First-principles data

We ran r2SCAN+rVV10 on a B atom (bonded to 3 C, and to O of the surface) of intact adsorbed BMe3 on 0.25 ML O(hcp)/Ru(0001)-(2×2) (adsorbed at an areal density of 0.99/nm²) and found that its smallest bonded B–C distance is 1.61 angstrom, its longest B–C bond length is 1.64 angstrom, its adsorbate–surface B–O bond length is 1.64 angstrom and its vertical distance above the highest heavy atom of the adsorbate-free surface is 1.6 angstrom.